Computed values

| crystal | symmetry | system | experiment | method | result |
|---|---|---|---|---|---|
| zinc cadmium tin oxide ZnCdSn₃O₈ | Cm | uniaxial strain ∥ [010]: +1.5% | - | PET-MAD-S 1.6 (machine-learned potential) | V/N 13.1 Å³/atom |
| cesium palladium hydride Cs₂PdH₆ | Fm-3m | - | - | LDA | electron effective mass m* 1.02 m_0 |
| ordered In₀.₂₅Al₀.₇₅P₀.₅Sb₀.₅ | Cmm2 | - | - | PBEsol | E_form -0.23 eV atom⁻¹ |
| AuAgSb4 | P2/m | - | - | LDA (VWN) | average DOS within approximately ±0.2 eV of the Fermi level 0.546 states/eV per atom |
| Cd₂Hg₄TeS₃Se₂ | P1 | - | - | r2SCAN | V/N 28.4 Å³/atom |
| SnZrI₄Cl₂ | P-1 | - | - | r2SCAN | V/N 37.8 Å³/atom |
| tetragonal PbTiO₃ | P4mm | under biaxial strain of +1% in the (110) plane | - | r2SCAN | calculated band-gap energy 2.17 eV |
| SrYO4 | Cm | - | - | MACE-MPA-0 (machine-learned potential) | V/N 15.3 Å³/atom |
| Nb₂Ni intermetallic | I4/mcm | - | - | r2SCAN | average DOS within approximately ±0.2 eV of the Fermi level 1.095 states/eV per atom; direction-averaged Drude plasma frequency 3.926 eV; basal-plane Drude plasma energy ħω_p 3.683 eV; c-axis Drude plasma frequency 4.372 eV; (ρλ)_avg over directions 9.386 10⁻¹⁶ Ω m²; bulk resistivity × MFP, basal plane 10.36 10⁻¹⁶ Ω m² |
| Cs₂MoOCl₅ | I4mm | - | - | HSE06 | maximum spin magnetic moment on a single atom 0.485 μ_B |
| 27R-SiC | R3m | -1.5% uniaxial strain along [1-100] | unstrained SiC (3C): band gap 2.3 eV (indirect; same value listed for 0 K and room temperature) | HSE06 | calculated band-gap energy 2.72 eV |
| ordered Ge₀.₂₅Sn₀.₇₅ | I-42d | - | - | MACE-MPA-0 (machine-learned potential) | E_form 0.03 eV atom⁻¹ |
| ordered Ta₀.₂₅Nb₀.₇₅As₀.₂₅P₀.₇₅ | Pmm2 | - | - | LDA | calculated band-gap energy 0.00 eV |
| Na3ReO4 | I-42m | - | - | r2SCAN+D3(BJ) | static k value 7.7 |
| CoNi | R-3m | - | CoNi (Fm-3m): ordered moment 1.8 μB (for Co, neutron diffraction) | HISS | average DOS within approximately ±0.2 eV of the Fermi level 0.107 states/eV per atom; degree of spin polarisation around EF 100 %; maximum spin magnetic moment on a single atom 1.817 μ_B |
| InGa₅P₅Sb | P3m1 | - | - | HSE06 | electron effective mass m* 0.19 m_0 |